- tetragonal ordered Hf₀.₇₅Ti₀.₂₅S₂ (space group I-42m, #121), at 9 GPa: PBEsol volume 18.1 Å³ per atom
- ilmenite-type sodium niobate (space group R-3, #148): GLLB-SC (remark: doubtful) mean electron effective mass 2.55 electron masses
- rhombohedral ordered In₀.₅Al₁.₅O₃ (space group R3, #146), -1.5% biaxial strain in the (11-20) plane: PBEsol energy relative to the unstrained cell 5.804 meV/atom, mean in-plane stress, positive in tension -6.341 GPa
- SnSi7 (space group P-43m): r²SCAN volume 21.7 Å³ per atom
- tetragonal CaMgSe₈Te₂ (space group I-4, #82): AM05 calculated band gap 0.00 eV
- tetragonal Ba₂O₆SnZr (space group P4/mmm, #123): PBE hole mass (harmonic mean over directions) 1.206 m_e
- trigonal ordered ReSSe₀.₅Te₀.₅ (space group P3m1, #156): HSE06 net magnetic moment 0.22 μB per atom
- orthorhombic lead selenide (space group Cmcm, #63), -1.2% uniaxial strain along [100]: LDA lowest optical phonon at the zone centre (negative if imaginary) 34.89 cm⁻¹
- B2 RuZr (space group Pm-3m, #221): r²SCAN density of states within about 0.2 eV of the Fermi level 0.260 states/eV per atom, mean Fermi velocity 6.652 10⁵ m/s
- orthorhombic Ge₂WZr (space group Immm, #71): PBEsol density of states within about 0.2 eV of the Fermi level 0.523 states/eV per atom, mean Fermi velocity 5.769 10⁵ m/s
- rhombohedral ordered CoGe₀.₆₂₅Si₀.₃₇₅ (space group R3, #146), +2.25% shear strain between [0001] and [1-100]: SCAN calculated band gap 0.00 eV
- trigonal ordered In₀.₂₅Ga₀.₇₅Se₀.₅S₀.₅ (space group P3m1, #156), +3.6% biaxial strain in the (10-10) plane, other dimensions held: HSE06@PBE calculated smallest direct gap 1.322 eV